1. gas-phase dissociation MoCpCl(CO)2⁻ → MoCp(CO)2 + Cl⁻: ωB97M-V//ωB97X-D3(BJ) (remark: not checked against measurements) dissociation energy at 0 K 2.49 eV
2. gas-phase dissociation SnMe3(OH)⁺ → SnMe3⁺ + OH: ωB97M-V//ωB97X-D3(BJ) (remark: not checked against measurements) dissociation energy at 0 K 1.53 eV
3. gas-phase dissociation AsEt3⁺ → AsEt2 + C2H5⁺: ωB97M-V//ωB97X-D3(BJ) (remark: not checked against measurements) dissociation energy at 0 K 2.98 eV
4. unimolecular decomposition InClI2⁻ → I + InClI⁻ in vacuum: ωB97M-V//ωB97X-D3(BJ) (remark: not checked against measurements) dissociation energy at 0 K 1.66 eV